According to r2SCAN+D3(BJ), ordered ZnS0.5Se0.5 (I-42d) has an E_form of -0.92 eV per atom. According to optB88-vdW, WNiB (Cmcm) has an E_form of -0.25 eV per atom. According to DFT-LDA, TaRhNi2 (I-4m2) (remark: doubtful: it includes the strain energy of another functional's geometry) has an E_form of -0.42 eV per atom. According to OFR2, SrSn2Sb2 (R-3m) (remark: doubtful: it includes the strain energy of another functional's geometry) has an E_form of -0.37 eV per atom. According to MS-B86bl, Lu4CS2 (Cmmm) (remark: doubtful: it includes the strain energy of another functional's geometry) has an E_form of -1.22 eV per atom. According to DFT-LDA, Cs3SbS3 (R3m) (remark: doubtful: it includes the strain energy of another functional's geometry) has an E_form of -1.03 eV per atom. At the HSE06 hybrid DFT level, Na2HgS2 (I4/mmm) shows an E_form of -0.84 eV per atom. At the DFT-LDA level, Cd2HgS3 (P63mc) (remark: doubtful: it includes the strain energy of another functional's geometry) shows an E_form of -0.53 eV per atom. At the r2SCAN meta-GGA level, TaAg2In (P2/m) shows an E_form of 0.26 eV per atom. At the r2SCAN meta-GGA level, BaAsO3 (Fm-3m) shows an E_form of -2.01 eV per atom. According to revTPSS, PbSn3Te4 (Cmmm) has an E_form of -0.34 eV per atom. According to r2SCAN meta-GGA, ZrGe2 (zirconium digermanide) (Cmcm) has an E_form of -0.63 eV per atom. At the r2SCAN+SOC level, CdHg3S3Te (Pmn21) shows an E_form of -0.36 eV per atom. At the HSE06 hybrid DFT level, WP (tungsten phosphide) (P63/mmc) (wurtzite input cell) (remark: doubtful: it includes the strain energy of another functional's geometry) shows an E_form of 0.36 eV per atom. According to HSE06+D3(BJ), ordered Sn0.75Ge0.25S0.5Se1.5 (P3m1) has an E_form of -0.40 eV per atom. According to GGA-PBEsol, CsRbLiBi (P21/m) has an E_form of -0.43 eV per atom. According to HSE06 hybrid DFT, Ba2YSbO6 (R-3) (remark: doubtful: it includes the strain energy of another functional's geometry) has an E_form of -2.82 eV per atom. At the r2SCAN meta-GGA level, Ta2NbAsB2 (Amm2) shows an E_form of -0.08 eV per atom. At the MACE-MPA-0 (machine-learned potential) level, KYRuH6 (F-43m) shows an E_form of -0.45 eV per atom. According to DFT-LDA, Mg4CuGa (I422) has an E_form of -0.11 eV per atom. According to TM, GeS2 (germanium(IV) sulfide) (I-42d) has an E_form of -0.43 eV per atom. When GeS2 (phase not stated) is measured, the formation enthalpy is -125.4 kJ/mol (298 K). At the DFT-LDA level, AgIn5 (P4/mmm) shows an E_form of 0.00 eV per atom. At the r2SCAN+SOC level, Ge2SnS2Te (P3m1) shows an E_form of -0.17 eV per atom. According to DFT-LDA, SnGeSi (P3m1) has an E_form of 0.12 eV per atom.